DFT results

3C-silicon carbide (#216), +1% biaxial strain parallel to (111); GLLB-SC; computed minimum direct energy gap: 5.495 eV [expt.: unstrained SiC (3C, F-43m): smallest direct gap 5.8 eV (X5v-X1c critical point transition, assigned with band calculation, reflectivity)]
SnHfO4 (#31); PET-OMat-S (machine-learned potential); mean κ_lat (T = 300 K): 16.48 W/m-K; orientation-averaged phonon thermal conductivity at 300 K for isotopically pure material: 16.77 W/m-K
GeBiTe3 (#148); r2SCAN+D3(BJ)-ATM (remark: doubtful); average high-frequency dielectric constant: 14.39; directionally averaged long-wavelength refractive index: 3.793
ordered MgSe0.5Te0.5 (#156), P = 3 GPa; r²SCAN (remark: without LO-TO splitting); highest optical phonon frequency at Γ: 323 cm⁻¹
LaPt2Al2B (#123); GGA-PBEsol; formation energy from the elements: -0.68 eV atom⁻¹
magnesium silicon nitride (#166); vdW-DF2; average volume per atom: 14.2 Å3/atom
CdIrF6 (#148); HSE; lowest Γ-point phonon frequency excluding acoustic modes (imaginary reported as negative): 96.33 cm⁻¹
Cs3Au2Br (#71), P = 3 GPa; r²SCAN (remark: without LO-TO splitting); highest optical phonon frequency at Γ: 119 cm⁻¹
CsLiZn2P2 (#164); PET-OMat-S (machine-learned potential); formation energy from the elements: -0.46 eV atom⁻¹
WNi (#123), at the lattice parameters of WIr; LAK; average DOS within approximately ±0.2 eV of the Fermi level: 0.619 states/eV per atom; average Fermi velocity: 5.123 10⁵ m/s; spin polarisation of the electronic states near the Fermi level: 25.09 %; maximum site-projected spin moment: 0.730 Bohr magnetons
InB4N3P2 (#44); r²SCAN; electron effective mass: 0.66 m_e
MnCo2Ni2 (#12); r²SCAN; computed bandgap energy: 0.00 eV
Co6ZnGaSn4 (#191); HSE; computed bandgap energy: 0.00 eV
BaRu2Sb2 (#139); r²SCAN; average volume per atom: 24.7 Å3/atom
ZrPd3Au2 (#65), +1% biaxial strain parallel to (001); LDA; average DOS within approximately ±0.2 eV of the Fermi level: 0.351 states/eV per atom
Y4InAl (P-6m2); HSE; average DOS within approximately ±0.2 eV of the Fermi level: 0.986 states/eV per atom; Voigt–Reuss–Hill shear modulus: 26.08 GPa; VRH Young's modulus: 67.91 GPa; elastic tensor component C11: 89.65 GPa; elastic tensor component C12: 63.06 GPa; elastic tensor component C13: 27.84 GPa
HfSnS2Se2 (Cm), -1.5% uniaxial strain along [001]; r2SCAN+D3(BJ)-ATM; strain energy: 1.684 meV per atom; stress along the uniaxial loading direction (positive for tension): -1.455 GPa
Mg2HfO4 (#12), -2.25% biaxial (100) strain at constant perpendicular cell length; r2SCAN+D3(BJ); average high-frequency dielectric constant: 3.204; directionally averaged long-wavelength refractive index: 1.790
PbSnS2 (Amm2); rVV10 (remark: without LO-TO splitting); highest optical phonon frequency at Γ: 239 cm⁻¹
B2ClBr5 (Pm), at 4 GPa; HSE06+D3; cell length a: 5.971 Å; lattice parameter b: 6.182 Å; unit cell dimension c: 5.997 Å; density: 3.945 g/cm^3; ⟨d_NN⟩: 1.841 Å; shortest Cl–neighbor distance in the first coordination shell: 1.721 Å
RbKAuSb (#11), at the lattice parameters of RbKAuAs; DD-RSH-CAM; computed bandgap energy: 1.86 eV
CoRh3Se8 (#166); r2SCAN+rVV10; average DOS within approximately ±0.4 eV of the Fermi level: 0.649 states/eV per atom; elastic tensor component C11: 103.7 GPa; elastic tensor component C12: 63.38 GPa; elastic tensor component C13: 29.07 GPa; elastic tensor component C33: 70.15 GPa; elastic tensor component C44: 0.24 GPa
CaPbF4 (#123); LDA; average volume per atom: 14.4 Å3/atom
Hf3ZrS2Se4Te2 (#8); rVV10; Voigt–Reuss–Hill shear modulus: 19.87 GPa; VRH Young's modulus: 49.06 GPa; highest Γ-point phonon frequency of the simulation cell: 276.5 cm⁻¹; mixing energy relative to Zr2SSe2Te and Hf2SSe2Te in the Pm structure: 1.110 meV per atom; ν_VRH: 0.235